Calculated properties

Formula; System; Theory; Largest F–Nb–O bond angle [degrees]
gaseous NbF4(OiPr)⁻; doublet, anion of: tetrafluoro(isopropoxo)niobium; ωB97X-D3(BJ); 113